Calculated properties

hexagonal lanthanum(III) oxide, Co at the La position (Co_La), charge 0, spin 2, about Cs symmetry, nucleus: La with 7 O at 2.37 to 2.83 Å, 3.95 Å from the atom with the most spin, mean of 2 alike
functional: DD-PBE0 on HSE06 geometries
spin density integrated over the atom's Voronoi cell: 0.004 electrons

gas-phase oxidative addition Rh(C2H4)Cp + HF → RhH(C2H4)CpF
functional: PW6B95-D3(BJ)//ωB97X-D3(BJ)
remark: the same calculation in ωB97M-V missed its lab check on transition metals' reaction enthalpies
ΔH_rxn at 298 K: -44.2 kJ/mol

amorphous In-Zn oxide (In:Zn = 1:1), H atom (neighbours In at 1.83 Å (which has 5 O), In at 2.07 Å (5 O), In at 2.29 Å (4 O); nearest O at 2.50 and 2.61 Å; H at 2.20 Å) at an O vacancy holding two H (charge 0; as two H on metals; the missing O was bonded to 3 In and 1 Zn; nearest metals Zn at 1.9 Å, In at 2.1 Å, In at 2.2 Å, In at 2.8 Å and In at 3.0 Å)
functional: HSE06 on r2SCAN geometries
remark: such values missed their lab check, which had only other elements; a learned potential made the glass
nuclear quadrupole coupling constant C_Q of ²H: 0.044 MHz
asymmetry parameter of the nuclear quadrupole interaction: 0.72

SiMe4 adsorbed on fluorinated bixbyite In2O3(111), with 3.4 bridging F per nm², coverage 0.56 per nm², reacted: split into SiC3H9 (on O) and CH3 (on O), 1 Si-C bond opened
functional: rev-vdW-DF2//r2SCAN+rVV10
remark: not checked against measurements; electrons probably enter the slab's conduction band, so it's sensitive to the cell and method; other products may be lower
energy of reactive adsorption from the gas phase, negative for exothermic adsorption: -0.64 eV

Ru2Al3 [I4/mmm], Os2Al3-type structure, in tension along [110], other stresses relaxed
functional: DFT-r2SCAN
remark: past the first instability in r2SCAN
deformation energy ΔE at 25% strain in tension: 486.0 meV atom⁻¹
deformation energy ΔE at 27.5% strain in tension: 553.7 meV atom⁻¹
deformation energy ΔE at 30% strain in tension: 620.6 meV atom⁻¹

reactant complex of the gas-phase oxidative addition Cu(acac) + Si2H6 → Cu(SiH3)2(acac), singlet; acac: acetylacetonate
functional: PBE0-D3(BJ)//ωB97X-D3(BJ)
remark: not checked against measurements
enthalpy relative to the separated reactants at 298 K: -94.0 kJ/mol

4H-carborundum [P6_3mc], Mo at the Si position (Mo_Si), 4H polytype, charge -1, spin 3/2, on the quasi-cubic site of Si, about Cs symmetry, nucleus: Si with 4 C at 1.85 to 1.92 Å, 3.12 Å from the atom with the most spin
functional: DFT-HSE06
remark: the isotropic part lacks core polarization
²⁹Si isotropic hyperfine coupling constant: -16.1 MHz
b(²⁹Si) (A∥ = a + 2b): -0.74 MHz

monoclinic hafnium dioxide, O–Nb complex (O_i–Nb_Hf), charge -2, spin 1/2, about C1 symmetry, nucleus: Hf with 7 O at 2.03 to 2.33 Å, 3.41 Å from the atom with the most spin
functional: DFT-HSE06
remark: hardly checked against measurements for such a metal; the isotropic part lacks core polarization
smallest-magnitude principal value of the ¹⁷⁷Hf hyperfine tensor: 9.06 MHz
intermediate-magnitude principal value of the ¹⁷⁷Hf hyperfine tensor: 9.80 MHz
largest-magnitude principal value of the ¹⁷⁷Hf hyperfine tensor: 10.6 MHz

atomic Si adsorbed on Si-terminated MnP-type RhSi(011) (axes b < a < c) precovered with 12.6 Si per nm², 1.58 nm² surface supercell
functional: rev-vdW-DF2
remark: the surface itself rearranges; the search may have missed a lower arrangement of the layer
net adsorbate charge (Bader partitioning of the electron density): 0.02 e
adsorption-induced work function change: 0.05 eV
largest harmonic frequency of the adsorbed species: 294 cm-1

AlN (10-10) surface, NH2:Al = 1:1 and H:N = 1:1 in the top layer, NH2 on Al and H on N, reaction N-AlMe2* + NH2 → N-AlMe(NH2)* + Me (ligand's substitution by a radical; following N-H* + AlMe3 → N-AlMe2* + CH4; the grafted Al is bonded to one N and one NH2 of the surface), surface cell area 0.93 nm²
functional: r2SCAN+rVV10
length of the newly formed Al-N bond in the product: 1.84 Å

bare β-Si3N4(0001), C atom (bonded to 3 H and N; C-N 1.50 Å) of intact adsorbed Sn(NMe2)4, coverage 0.67 per nm²
functional: r2SCAN ΔSCF on r2SCAN+rVV10 geometries
remark: its lab check passed, but had no case like this; the surface is metastable, as it has a lower form
C 1s binding energy (referenced to the vacuum level of the adsorbate-free surface, calibrated to one measured line): 290.55 eV

H-covered diamond(111) with one H per top C site, ordered monolayer of the alkyne C20H38 (C-H* + R-C≡CH → C-CH=CHR*, R = octadecyl), areal density 4.56 nm⁻², 1-molecule supercell
functional: optB88-vdW on rev-vdW-DF2 geometries
remark: not checked against measurements
ΔE_rxn per molecule (vs uncoated surface + gas, negative if favourable): -3.29 eV

Cl diffusing outward at the Mo/Si-terminated (110) surface of MoSi2 in its tetragonal form, 1.9 Cl atoms/nm² coverage, out of the favoured site 2.15 to 4.3 Å below the surface into the favoured surface site
functional: r2SCAN+rVV10 on rescaled rev-vdW-DF2 geometries
remark: not checked against measurements; metastable, as a structure with a displaced host atom lies over 1 eV lower; a lower route may have been missed; the saddle leads to a state with a displaced host atom; not the effective barrier, as the route passes a lower minimum that would trap the atom
transition-state energy relative to the initial state, excluding zero-point energy: 0.20 eV

layered hexagonal (held flat) GaN with Li on 2.08% of the cation sites and Hf on 4.17% of the cation sites, stress-free, one quasi-random Ga45Hf2LiN48 cell
functional: r2SCAN+rVV10
V per cation: 22.42 Å³
ratio of lattice constants c/a: 1.415

beta-Ga2O3 [C2/m], Ca on Ga's site next to interstitial Ga, charge 0, on the Ga site with 6 O at 1.94 to 2.07 Å, atom: O with 2 Ga at 1.79 to 1.86 Å and 1 Ca at 2.17 Å, 2.2 Å from the defect
functional: PBEsol ΔSCF on r2SCAN geometries
remark: such values missed their lab check
O 1s core-level shift relative to the same site in the perfect crystal: -0.87 eV
ΔEB(O 1s) relative to the perfect-crystal O site average: -1.09 eV

first transition state in the aqueous cleavage of the B-O bond of B(OH)2-OSi(OH)3 (a cluster model of borosilicate glass) by acid hydrolysis with H3O⁺, 2 further explicit waters, etchant at 1 mol/L, associative path; at this point: B-O forms
functional: B3LYP-D4/C-PCM
B–O distance to the leaving group: 1.407 Å
imaginary frequency magnitude: 193 cm-1
B-O distance (forming bond): 1.887 Å
∠(incoming group···central atom–leaving group): 100 °

aqueous-phase hydrolysis of the Al-O linkage by water in the Al(OH)F(H2O)-OAl(OH)2(H2O) cluster representing Al2O3, extra explicit H2O: 3, medium: pure water, reaction: hydrolysis
functional: B3LYP-D4/C-PCM
remark: this method missed its lab check; the metal has fewer neighbors than in many solids, so may react far more easily than its film; the metal may hold too few waters; ωB97M-V's barriers on metals are below measured ones; forms with a further bridge, which can be much lower, were left out
Gibbs free energy increase at 25 °C between the two points that define the ωB97M-V barrier: 35.9 kJ/mol

Sn_3/h-BN monolayer, lowest total energy among the structures sampled, no cluster-surface reaction
functional: DFT-PBEsol
remark: the same calculation in r2SCAN+rVV10 missed its lab check; the program warned about an electronic state
energy released per atom on forming the adsorbed cluster from free gas-phase atoms (positive if exothermic): 2.10 eV

neutral complex [Sc(SO4)(OH)(H2O)5] in water, pentagonal bipyramidal, singlet, ligand bound by 1 sulfuryl O; ligand, in any protonation state: sulfate
functional: ωB97M-V/SMD//B3LYP-D4 with 12 explicit outer waters
Σq_IAO(outer H2O): 0.09 e

amorphous In-Ga-Zn oxide (In:Ga:Zn = 2:3:1), O atom (neighbours Ga at 1.84 Å (which has 4 O), Ga at 2.06 Å (5 O), In at 2.08 Å (4 O)), defect-free, quenched sample 7, 1 eV broadening, energy scale calibrated to ZnO's measured peak
functional: r2SCAN with half a core hole
remark: not checked against measurements; a learned potential made the glass
oxygen K-edge photoabsorption cross section at peak 1 of 4: 0.98 Mb
O K-edge XAS peak cross-section (peak 2 of 4): 1.00 Mb
O K-edge XANES intensity at the top of peak 3 of 4 (as a cross section): 0.42 Mb
maximum cross-section of the 4th of 4 peaks in the O K-edge absorption spectrum: 0.56 Mb

hydrolytic Si–N scission mediated by aqueous H3PO4 in a Si(NH2)2F-NH2 cluster representing silicon nitride, with 3 extra explicit water molecules and 1 M etchant, via an associative route
functional: ωB97M-V/SMD//B3LYP-D4
remark: this method missed its lab check; another of the molecules may react from a side branch more easily; ωB97M-V's Si-N barriers are far below those from measured etch rates
contribution of the gas-phase electronic energy to Δ‡G at T = 25 °C: 79.7 kJ/mol
implicit solvation term in ΔG‡ (25 °C): -40.3 kJ/mol
ZPE correction to the activation free energy at 25 °C: 6.7 kJ/mol
thermal enthalpy correction to ΔG‡ (excluding ZPE) at 25 °C: -3.5 kJ/mol
ΔG‡ − ΔH‡ at 25 °C (entropic term, −TΔS‡): 6.1 kJ/mol

M-phase (P21/c) HfO2 (-111) film with 6 layers of metal ions and vacuum on both sides, 2 H2O per face per 44 Å² cell, with 2 Y substituting Hf and 1 O vacancy in the same cell, dopants in cation layer 2
functional: r2SCAN+rVV10
remark: not checked against measurements; sensitive to the arrangement of H; the k-mesh can miss a band edge
ionisation potential of the dopant-side surface: 6.42 eV
ionization energy at the surface far from the dopants: 6.50 eV
EA (surface nearest the dopants): 1.84 eV
E_vac − E_CBM at the far surface: 1.92 eV
theoretical electronic band gap (counting any surface states): 4.6 eV

hydroxylated anatase TiO2(001), with 4.7 terminal OH per nm², S atom (in CH3O3S; bonded to 3 O and C) of the adsorbed product of the step OH* + MeSO3H → O3SMe* + H2O, coverage 0.78 per nm²
functional: PBEsol ΔSCF on r2SCAN+rVV10 geometries
remark: not checked against measurements; the real surface's full reconstruction is left out; the product may have lower forms
S 2p3/2 core-level shift relative to S bonded to 3 O and C in gas-phase MeSO3H: -0.86 eV

N_O near the interface of an a-SiO2 layer on a-InGaZnO4 (model #2), 1.5 angstroms inside the InGaZnO4 (amorphous) from interface 1
functional: HISS
remark: one site in one model; the defect moves or rebonds away from this site; includes a wider rearrangement of the stack; a lower state of another sort isn't counted; an unsure charge correction; the same calculation in HSE06 missed its lab check
defect level (+5/+4) above EV of a-InGaZnO4: 1.75 eV